compound & symmetry & system & method & computed band gap [eV] \\
\hline
F12FeGe2Mn3 & C2 & lattice parameters set to Mn3FeSn2F12 values & DFT (PBEsol) & 0.20 \\